Simulation summary

According to GGA-PBEsol, a neutral Mg vacancy in Mg₃Rh₃Ge [No. 166] (periodic cell with 28 atoms) has a density of states within about 0.4 eV of the Fermi energy of 0.302 states/eV per atom.
At the OFR2 level, MnFe₄ [No. 139] shows a net magnetic moment μ of 1.93 μ_B/atom.
At the LDA level, Fe₇Pt₆Pd [No. 123] (remark: doubtful: it includes the strain energy of another functional's geometry) shows a heat of formation of -0.14 eV atom⁻¹.
According to r²SCAN, the (11-20) surface of NiCu5 [P-3m1] (7.5 Å film) has a surface energy γ of 1.98 J/m2.
According to r2SCAN+SOC, Zn incorporated on the Ir sublattice in A15 Nb₃Ir (1 of 8 replaced) has a density of states within about 0.4 eV of the Fermi energy of 0.717 states/eV per atom.
According to HISS, the (010) surface of RhNbO4 [P2/c] (11.4 Å film) has an ionisation energy of 8.50 eV.
According to HSEsol, the (100) face of bismuth phosphate [No. 63] (3.5 Å thin film) has an ionisation energy of 8.32 eV.
According to GGA-PBEsol, the (110) face of AgCu₉ [No. 123] (5.5 Å thin film) has a calculated band gap of 0.00 eV.
At the HISS level, monoclinic lithium barium phosphate shows a calculated largest eigenvalue gap in the neighborhood of the Fermi level of 7.230 eV and a calculated energy separation between the highest filled and lowest empty states of 7.230 eV.
According to HSE06, a neutral Nb-on-Ta antisite (site 1 of 3) in Ta5NbMo6 [Immm] (24-atom cell) has a density of states within about 0.4 eV of the Fermi energy of 0.644 states/eV per atom.
According to r²SCAN, Ti substituting for Zr (next to 6 S) in a sheet of Hf3Zr2S8Te2 (1 in 4) has a length of lattice vector a of 3.698 Å, a cell length b of 16.11 Å, a thickness t measured between outermost atomic centres of 4.019 Å, a mean distance between the dopant and its 6 nearest neighbours of 2.471 Å and a relative variation of the area per atom of -1.538 %.
At the rMS-RPBEl level, the (100) face of Sn₂SbSe₄ [No. 43] (3.5 Å thin film) (remark: doubtful: it includes the strain energy of another functional's geometry) shows a surface energy γ of 0.13 J/m2.
According to r²SCAN, the (11-20) surface of GaAl3P3As [P3m1] (9.7 Å film) has a conduction band minimum below the vacuum level of 3.80 eV.
According to EAM (force field), FePd₄CoPt₃ [No. 8] has a mean atomic volume of 14.0 Å3/atom.
At the SevenNet-0 (machine-learned potential) level, V₈CdIr₇ [No. 12] (dopants far apart) (remark: doubtful: the cell, or its vacuum, may be too small for this result) shows an energy of the pair relative to the two isolated defects of 0.103 eV.
At the r2SCAN+D3(BJ) level, a neutral Sc vacancy (site 2 of 2) in Sc₃ZrN₄ [No. 65] (supercell size: 32 atoms, reference: pure elements) shows a formation enthalpy of 5.72 eV.
At the r2SCAN+D3(BJ) level, Pd₂CuAgBr₁₂ [No. 12] shows an average distance between Cu and its 4 nearest neighbours of 2.447 Å and an average distance between Ag and its 4 nearest neighbours of 2.603 Å.
At the WC level, S substituting for Br (next to 1 Pd) in Cs2PdHgBr6 [I4/mmm] (1 in 24) (remark: doubtful: it includes the strain energy of another functional's geometry) shows a substitution energy of 2.07 eV.
At the r2SCAN+rVV10 level, a 2D form of TaWSe₄ [No. 51] (1 layer thick) shows an average nearest-neighbor distance ⟨dNN⟩ of 2.547 Å, a thickness t measured between outermost atomic centres of 3.364 Å, a length of lattice vector a of 3.385 Å and a cell length b of 5.868 Å.
At the HSE06 level, a (11-20) film of FrLuSe2 (about 8 Å thick (on the ordered crystal's own axes), with Rb for the outermost Fr) shows a calculated minimum direct band gap of 2.799 eV.
At the HISS level, neutral H at an interstitial site in Zr₅Ag [No. 123] (periodic cell with 24 atoms) shows a density of states within about 0.4 eV of the Fermi energy of 0.764 states/eV per atom.
According to r²SCAN, the (10-11) face of Pt₇Ag₆ [No. 166] (4.5 Å thin film) has a density of states within about 0.2 eV of the Fermi energy of 0.882 states/eV per atom.
At the LDA level, the (100) face of LaCuIrGe₂ [No. 119] (8.3 Å thin film) (remark: doubtful: it includes the strain energy of another functional's geometry) shows a surface energy γ of 1.29 J/m2.
According to MS-B86bl, Pb incorporated on the Co sublattice in full-Heusler FeCo₂Ge (1 of 16 replaced) has a density of states within about 0.4 eV of the Fermi energy of 0.661 states/eV per atom, a spin polarization P close to the Fermi level of -52.39 %, a total spin magnetic moment of the cell of 47.11 Bohr magnetons and a maximum local spin moment of 3.076 Bohr magnetons.